Simulation summary

Calculations on Bi2GaSiSn2 in Pm with DFT-HSE06 yield a density of electronic states g(E) within roughly 0.4 eV on either side of the Fermi level of 0.435 states/eV per atom and a mixing enthalpy with respect to I4mm GaSnBi and I4mm SiSnBi of 14.58 meV/atom. Calculations on a neutral Ge-on-Mn antisite (site 1 of 3) in ordered Mn2FeGe0.5Si0.5 in P-4m2 (calculated in a cell of 32 atoms) with r²SCAN+rVV10 yield a density of electronic states g(E) within roughly 0.4 eV on either side of the Fermi level of 0.615 states/eV per atom, a degree of spin polarisation around E_F of -6.35 %, a total magnetic moment per cell of 60.89 Bohr magnetons and a maximum spin magnetic moment on a single atom of 3.305 Bohr magnetons. With DFT-r2SCAN, we obtain for WCrB in Pnma a density of electronic states g(E) within roughly 0.4 eV on either side of the Fermi level of 0.611 states/eV per atom. Calculations on B2MnMo4Si in Fmmm with DFT-r2SCAN (remark: not the ground state) yield a density of electronic states g(E) within roughly 0.4 eV on either side of the Fermi level of 0.520 states/eV per atom, a degree of spin polarisation around E_F of 18.62 % and a maximum spin magnetic moment on a single atom of 2.656 Bohr magnetons. Calculations on a neutral vacant Sc site in AlInScY in P4mm (calculated in a cell of 32 atoms) with DFT-HSE06 yield a density of electronic states g(E) within roughly 0.4 eV on either side of the Fermi level of 0.445 states/eV per atom. With HSE12, we obtain for O substituting for N (next to 3 V and 3 W) in CrV2WN4 in P-6m2 (1 in 16) a density of electronic states g(E) within roughly 0.4 eV on either side of the Fermi level of 0.398 states/eV per atom. Calculations on a neutral Au vacancy (site 2 of 7) in PdAu14In in Amm2 (32-atom cell) with optPBE-vdW yield a density of electronic states g(E) within roughly 0.4 eV on either side of the Fermi level of 0.285 states/eV per atom. With DFT-HSE06, we obtain for a neutral vacant N site (site 7 of 8) in HfN8Nb5Ta2 in P1 (calculated in a cell of 32 atoms) a density of electronic states g(E) within roughly 0.4 eV on either side of the Fermi level of 0.290 states/eV per atom. Calculations on Zr incorporated on the Sr sublattice in Si3SrZn4 in P4/mmm (1 of 4 replaced) with DFT-r2SCAN yield a density of electronic states g(E) within roughly 0.4 eV on either side of the Fermi level of 0.256 states/eV per atom. Calculations on Sb incorporated on the Sn sublattice in C2MgSnTi4 in P-6m2 (1 of 4 replaced) with LAK yield a density of electronic states g(E) within roughly 0.4 eV on either side of the Fermi level of 0.491 states/eV per atom. Calculations on Ag incorporated on the Zn sublattice in BaCaZn in P4/nmm (1 of 8 replaced) with DFT-HSE06 yield a density of electronic states g(E) within roughly 0.4 eV on either side of the Fermi level of 0.819 states/eV per atom. Calculations on a neutral Al vacancy in Ca2Rh3Al in R-3m (24-atom cell) with SOGGA yield a density of electronic states g(E) within roughly 0.4 eV on either side of the Fermi level of 0.792 states/eV per atom.